DFT results

We ran r2SCAN+rVV10 on the reaction SiCl2(g) + Cl* → SiCl3* (insertion in a surface bond) at a surface Si atom on Si(001)-2x1:Cl (lateral cell area of 2.36 nm²) and found that its Si–Si distance for the bond formed in the reaction, in the product is 2.35 Å and its new Si-Cl bond length in the product is 2.05 Å. We ran r2SCAN+rVV10 on the reaction SiH3CH3(g) → SiH2CH3* + H* (dissociative adsorption; SiH2CH3 goes to the Si atom and H to the Ge atom) at the two atoms of one dimer (bare Si and bare Ge) on clean Si0.5Ge0.5(001)-2×1, strained to the lattice of Si (−2.0%) (2.36 nm² cell) (remark: one random arrangement of the alloy) and found that its Si–Si distance for the bond formed in the reaction, in the product is 2.34 Å and its new H-Ge bond length in the product is 1.54 Å.